First-principles data

optB88-vdW//rev-vdW-DF2 predicts that the COOH adsorbate on Mo(110) precovered with acetylacetonate (acac) at an areal density of 2.3 nm⁻² (1.75 nm² cell, acac: acetylacetonate) (remark: the same calculation in rev-vdW-DF2 missed its lab check on clean surfaces; the layer has a lower arrangement that the search missed) has a formation energy E_f with respect to gaseous H2O, CH4 and H2 of 0.93 eV.

r²SCAN ΔSCF on HSE06 geometries predicts that a Si atom (bonded to 4 O at 1.59 to 1.67 Å; 2.2 Å from the defect's centre; 1.0 Å into the amorphous SiO2 from the interface) at interstitial H (charge +1; 0.1 Å into the amorphous SiO2 from the interface) in a stack of amorphous HfO2 on an amorphous SiO2 substrate (remark: atoms' shifts narrowly missed their lab check; one small model of the interface; the frozen core made Si's shifts 12% too large in test molecules) has a Si 2p binding energy shift relative to the average inside the defect-free amorphous SiO2 of 0.61 eV.

r²SCAN on HSE06 geometries predicts that a defect pair of Hf substituting for Al and Zr substituting for Al (HfAl–ZrAl) in corundum (aluminium oxide) (charge +1, spin 1/2, about C3 symmetry, nucleus: O with 2 Al at 1.86 to 1.87 Å, 1 Hf at 2.13 Å and 1 Zr at 2.18 Å, 2.18 Å from the atom with the most spin, mean of 3 alike) (remark: in a test radical the isotropic part was over 25% off the all-electron value) has a ¹⁷O A_iso of -12.9 MHz and a ¹⁷O anisotropic HFCC A_aniso (A∥ = A_iso + 2A_aniso) of -5.54 MHz.

r²SCAN+rVV10 on rescaled PBEsol geometries predicts that the step along [3-31] on the (110) surface of moly disilicide (C11b, no reconstruction, single-height step) (remark: not checked against measurements; fitted to a few narrow terraces) has an A in the step energy per length β(w) = β0 + A/w² (w = terrace width) of 420 meV Å.

r²SCAN gives SiGe (F-43m) with O on 3.12% of the Ge sites (7.3×10²⁰ cm⁻³) (ordered alloy, periodic array of neutral dopants, at the undoped r2SCAN lattice, site symmetry mm2, no spin-orbit coupling) (remark: not checked against measurements) a host-core-aligned shift of the valence band maximum (VBM) with doping of -0.115 eV, a VBM spectral weight of 76 %, an O-projected weight of the valence-band edge of 0.9 %, a ΔE_CBM (doped minus undoped, host cores aligned) of -0.018 eV, a Bloch character retained by the conduction band edge of 79 % and a proportion of the CBM wavefunction residing on O of 2.6 %.

rev-vdW-DF2 gives Mg on Mo's site in free-standing monolayer 2H-MoSe2 (remark: such values missed their lab check) a (+1/0) charge transition level above the VBM of -0.03 eV, a (+1/0) charge transition level below the CBM of 1.52 eV, a CTL (+1/0) w.r.t. vacuum of -5.56 eV, a (0/−1) charge transition level above the VBM of 0.73 eV, a (0/−1) charge transition level below the CBM of 0.77 eV and a CTL (0/-1) w.r.t. vacuum of -4.81 eV.

r²SCAN ΔSCF gives a Zn atom (neighbours O at 1.97, 2.00 and 2.09 Å; H at 1.67 Å; nearest metal Zn at 2.88 Å; 1.67 Å from the defect) at an O vacancy with one H 2.2 Å away (charge -1; as H on metal; the missing O was bonded to 1 In and 3 Zn; the metals nearest to the vacant site are Zn at 1.6 Å, In at 1.9 Å, Zn at 2.1 Å, Zn at 2.2 Å and Zn at 3.2 Å) in amorphous In-Zn oxide (In:Zn = 1:3) (remark: not checked against measurements; a learned potential made the glass; the structure isn't a minimum in HSE06; it may ionize in a larger cell; metals trap two of the electrons, and in HSE06 such forms are almost never as stable as charge +1; without the cell's charged background, about 0.2 eV higher per unit of positive charge) a XPS chemical shift ΔEb of the Zn 2p level relative to its mean in the defect-free film of 0.21 eV.

transition-state theory on PBEsol with r²SCAN+rVV10's prefactor gives a single Cu adatom at an A step (with a square microfacet) of Zn(0001) (remark: the same calculation in r2SCAN+rVV10 missed its lab check on barriers; the adatom is metastable, as it's lower once it enters or rearranges the surface) a ledge-diffusion hop rate per path along the step bottom at 25 °C of 4.4e+06 s⁻¹, a ledge-diffusion hop rate per path along the step bottom at 100 °C of 6.8e+07 s⁻¹, a ledge-diffusion hop rate per path along the step bottom at 250 °C of 1.5e+09 s⁻¹ and a ledge-diffusion hop rate per path along the step bottom at 400 °C of 8.7e+09 s⁻¹.

r²SCAN+rVV10 gives near-interface V_O, SiO2 on the polar faces of Al0.25Ga0.75N (5.9 Å into the amorphous SiO2 from interface 1, the metal face, (0001), of Al0.25Ga0.75N against SiO2, total charge 0, reaction: among the atoms of Si-Si + a free H atom, a step that forms Si-H) (remark: one path at one site in one model; the start was held apart, and is no minimum; not checked against measurements) an energy of the final state relative to the initial state of -3.07 eV.

r²SCAN gives a Ga atom (neighbours O at 1.83, 1.85 and 1.85 Å; nearest metal Ga at 2.81 Å; 3.41 Å from the defect) with the most spin in its sphere at an O vacancy holding one H (charge 0; as H on metal; the missing O was bonded to 2 Ga and 1 Zn; nearest metals Ga at 1.6 Å, Zn at 1.8 Å, Ga at 3.0 Å, Zn at 3.3 Å and Ga at 3.4 Å) in amorphous GaZnO_x (Ga/Zn = 2/1) (remark: a learned potential made the glass; this form is never the stable one in HSE06) a local s spin magnetization inside the PAW sphere of 0.073 electrons, a np↑ − np↓ within the atomic PAW sphere of 0.092 electrons and a d-orbital spin population in the atom's PAW sphere of 0.013 electrons.

r²SCAN gives an O atom (bonded to 5 In at 2.13 to 2.54 Å) in In2O3 (amorphous) (undefected host, quenched structure no. 5) (remark: such values missed their lab check; a learned potential made the glass; the sign means little, as η is near 1) an electric quadrupole coupling constant C_Q of the O-17 nucleus of 3.24 MHz and a η (EFG) of 0.95.

r²SCAN molecular dynamics predicts that one impact of a neutral 25 eV Ar atom on initially bare W(110) after adding 7.1 Cl per nm² (normal-incidence trajectory, lateral offset 1.48 Å from Cl (1.9 Å above top) and 0.57 Å from W (at top), T = 0 K, depths from the top host atom (positive into the slab)) (remark: one trajectory, not a mean) has a r(projectile–nearest atom) at t = 44 fs of 1.87 Å, a r(projectile–nearest atom) at t = 70.7 fs of 2.24 Å, a r(projectile–nearest atom) at t = 95.7 fs of 3.14 Å, a r(projectile–nearest atom) at t = 119.5 fs of 3.50 Å and a r(projectile–nearest atom) at t = 143.2 fs of 4.11 Å.

HSE06 gives interstitial oxygen near the interface between amorphous Al2O3 and the underlying amorphous InGa3Zn2O8 (2.2 Å into amorphous InGa3Zn2O8 from interface 1, bonded to 1 Al + 1 In + 1 Zn at charge +2 and to 2 Al + 1 Ga + 1 Zn at charge -2) (remark: one site in one model; includes a wider rearrangement of the stack; the defect moves or rebonds away from this site; not converged with the cell's size; this method missed its lab check) an effective correlation energy U for defect charge q = +1 of -0.03 eV.

r²SCAN+rVV10 on r²SCAN geometries predicts that the recoil ejection of TiF from the surface of initially bare TiN(100), with N replaced by 3 F at 1.4 per nm² (kick along the outward surface normal applied to TiF as a unit, 4 Ti-N and 1 Ti-F surface bonds, Ti 1.79 Å beneath the topmost atom, 0.71 nm² supercell, T = 0 K) (remark: not checked against measurements) has an unrelaxed removal energy of neutral TiF (all atoms fixed) of 7.50 eV.

LAK on r²SCAN geometries predicts that a Zn atom (bonded to 4 O; 2.50 Å from the defect) at interstitial H (charge -1; as a hydroxyl; nearest metals Zn at 2.3 Å, Zn at 2.5 Å, Zn at 2.5 Å, Zn at 2.5 Å and In at 2.8 Å) in amorphous InZnO_x (In/Zn = 1/5) (remark: such values missed their lab check; a learned potential made the glass; it may ionize in a larger cell; metals trap two of the electrons, and in HSE06 such forms are almost never as stable as charge +1; includes a lasting rearrangement of the glass; the sign means little, as η is near 1) has an electric quadrupole interaction constant C_Q(⁶⁷Zn) of 21.8 MHz.

r²SCAN+rVV10 gives the reaction Ga-O + HF → Ga-F + H-O of one molecule with one Ga-O bond in amorphous Ga2O3 (at one 1.84 Å bond picked for a low transition state, with the attacked Ga bonded to 4 O, and the leaving O to 3 Ga at angles of 94° and 118° to the bond, in the product) (remark: a learned potential made the glass; other bonds change too; the attacked bond doesn't fully break) a distance of the departing oxygen atom from the attacked gallium atom of 1.95 Å, an interatomic distance from the attacked Ga center to the F of the reacting molecule of 1.85 Å, a separation between the incoming molecule's F and the transferred H of 2.49 Å and an O(leaving)–H(transferred) distance of 0.99 Å.

r²SCAN+rVV10 gives a SnS-type single-layer SnGeSeTe (top sublayer Ge + Se, bottom sublayer Sn + Te) (undistorted form, lattice and atoms fully relaxed) (remark: not checked against measurements; the gap closes away from the polar form, so it's sensitive to the k-mesh) a relative energy E_rel with the polar configuration as reference of 224.30 meV per 4-atom cell.

r²SCAN predicts that a defect pair of Cd substituting for In and Sn substituting for In (CdIn–SnIn) in cubic indium(III) phosphide (No. 216) (charge 0, atom: P with 1 Sn at 2.50 Å, 2 In at 2.57 Å and 1 Cd at 2.58 Å, 2.5 Å from the defect) has a ground-state Bader charge of P of -0.81 e and a Δq_Bader(P) relative to the pristine bulk of 0.01 e.

HSE06 predicts that a defect pair of Ag substituting for Zn and Sn substituting for Zn (AgZn–SnZn) in B4 zinc(II) oxide (charge +2, spin 1/2, about C1 symmetry, nucleus: Zn with 4 O at 1.96 to 1.98 Å, 3.44 Å from the atom with the most spin) (remark: the isotropic part lacks core polarization) has an isotropic part of the zinc-67 hyperfine coupling of -6.02 MHz and an axial hyperfine parameter b(⁶⁷Zn) (where A∥ = a + 2b) of -0.66 MHz.

r²SCAN ΔSCF gives a defect pair of Hf substituting for Si and an O interstitial (Hf_Si–O_i) in beta-trisilicon tetranitride (charge 0, atom: O with 1 N at 1.49 Å and 1 Hf at 2.03 Å, part of the defect) (remark: such values missed their lab check) a ΔEB(O 1s) relative to O_N (q = +1) of -2.65 eV, an O 1s BE shift due to initial-state effects, relative to the O-on-N defect at q = +1 of -2.24 eV and a final-state component of the O 1s CLS (vs. O_N with q = +1) of -0.41 eV.

scalar-relativistic CCSD(T) gives a free pair of neutral tantalum and lead atoms (collision: head-on, energy: CM frame, electronic state: lowest found) (remark: not checked against measurements; lacks spin-orbit coupling, which matters here; less sure, as one determinant describes the pair poorly) a closest-approach distance at 30 eV of 1.582 Å.

DD-PBE0 on HSE06 geometries gives a defect pair of C substituting for N and C substituting for N (CN–CN) in wurtzite aluminium nitride (No. 186) (charge +1, spin 1/2, about Cs symmetry, nucleus: Al with 4 N at 1.88 to 1.90 Å, 4.92 Å from the atom with the most spin, mean of 2 alike) (remark: this charge is never the stable one) an aluminum-27 nuclear quadrupole coupling eQV_zz/h of 1.71 MHz and a net spin within the atom's Voronoi cell of 0.003 electrons.

optB88-vdW//rev-vdW-DF2 predicts that NH3* + Br* -> NH2* + HBr* on Si/Ti-terminated C54 TiSi2 (131) (lattice parameters a < b < c) (remark: the same calculation in rev-vdW-DF2 missed its lab check) has an ETS − EIS, with the reactants adsorbed separately as the initial state of 2.25 eV.

PBEsol predicts that the band of the O-H stretch of OH bonded to Si (one mode per cell) at the reacting site before the step O-SiMe3* + HfCl4 → O-HfCl3* + SiMe3Cl (earlier: SiMe3(NMe2) binds at O-H and loses NMe2 as HNMe2) on (101)-oriented alpha-cristobalite SiO2 with 4.9 Q3 Si-OH surface sites per nm² (cell area 1.6 nm²) (remark: not checked against measurements) has an infrared intensity per cell for polarization perpendicular to the surface of 32 km/mol.

HSE06 ΔSCF predicts that a Ge atom (bonded to 1 O at 1.79 Å and 3 Ge at 2.47 to 2.51 Å; 1.5 Å from the defect's centre; 0.9 Å into the amorphous GeO2 from the interface) at an O vacancy (charge 0; 1.5 Å into the amorphous GeO2 from the interface) in a stack of GeO2/Ge(001) (remark: atoms' shifts narrowly missed their lab check; one small model of the interface; includes this model's interface dipole) has a Ge 2p core-level shift relative to the mean binding energy inside defect-free Ge of 0.80 eV.

r²SCAN+rVV10 + transition-state theory with a kT/h prefactor predicts that a near-interface Si dangling bond with three O back-bonds at SiO2/Si-strained Si0.75Ge0.25(110) (4.3 Å into the amorphous SiO2 from interface 2, total charge 0, reaction: Si• + H2S → Si-SH + H) (remark: one path at one site in one model; the bonds that change differ from those named; an end point may not be fully relaxed; may include a change elsewhere in the stack; only one step of a longer route, starting from an intermediate; not checked against measurements) has a zero-point-corrected log10 of the reverse reaction rate in s⁻¹ at 125 °C of 7.4 and a zero-point-corrected log10 of the reverse reaction rate in s⁻¹ at 400 °C of 9.9.

HSE06 on r²SCAN+rVV10 geometries gives Si/Sn co-doped tetragonal HfO2 (P42/nmc) with 6.25% Si and 6.25% Sn on the cation sites (0 GPa, Hf28Si2Sn2O64 quasirandom supercell, single configuration) (remark: the same calculation in r2SCAN+rVV10 missed its lab check; the polar phase is strongly distorted; the tetragonal cell is distorted, and is tetragonal only on average) a total energy relative to the ferroelectric orthorhombic phase (Pca21) of -30.3 meV per formula unit.

HISS gives interstitial H near the interface of pseudomorphic Ge on Si(001) (4.1 Å into the Si from interface 1, bonded to 2 Si at charge +1, bonded to 1 Si at charge -1) (remark: one site in one model; one charge is only metastable; the same calculation in HSE06 missed its lab check) an ε(0/-1) − E_VBM, Ge of -0.10 eV.

HSE06-D3(BJ)//r²SCAN+rVV10 gives the reaction Zr* + 4 F* + 2 CH3COOH(g) → ZrF2(CH3COO)2(g) + 2 HF(g) at the added Zr atom (originally bonded to 6 F) on β-ZrF4(100) with one added ZrF4 unit (1.54 nm² cell) (remark: r2SCAN+rVV10 missed its lab check on which materials etch) a net reaction energy per atom removed of 1.85 eV.

LAK on r²SCAN geometries gives rutile-phase GeO2 (space group P42/mnm) with 1.04% of the O atoms replaced by Cl (7.5×10²⁰ cm⁻³) (non-SOC calculation, ordered array of neutral impurities, host at its undoped r2SCAN lattice constants) (remark: not checked against measurements) a doped-to-undoped band velocity ratio at the Fermi surface, corrected for supercell band folding of 0.98, a spectral weight of the unfolded band at the Fermi surface of 97 %, a Cl character of the band at the Fermi surface of 1.0 % and a Fermi-surface band character from the original atom on the dopant site, before substitution of 0.4 %.

HSE06 predicts that Zr substituting for Ga (ZrGa) in zinc-blende gallium(III) phosphide (No. 216) (charge -1, spin 1, about Td symmetry, nucleus: P with 3 Ga at 2.33 to 2.34 Å and 1 Zr at 2.51 Å, 2.51 Å from the atom with the most spin, mean of 4 alike) has a net spin within the atom's Voronoi cell of 0.065 electrons, an integrated s spin density inside the atomic PAW sphere of -0.005 electrons, a Np↑ − Np↓ in the atom's PAW sphere of -0.022 electrons and a d-orbital spin population in the atom's PAW sphere of 0.018 electrons.

r²SCAN gives a Ga dangling bond (backed by two As and one O) near the interface of Al2O3 on cation-terminated In0.5Ga0.5As(001) (0.5 Å into the In0.5Ga0.5As from interface 2, the lower cation-terminated (001) face of In0.5Ga0.5As against Al2O3, total charge 0, reaction: among the atoms of Ga-H + H′2, a step that breaks In-H and H-H and forms Ga-H, In-O and H-H) (remark: one path at one site in one model; a more direct path may be much lower; the reactants have a lower arrangement; not checked against measurements) an energy barrier from the initial state to the transition state of 0.22 eV.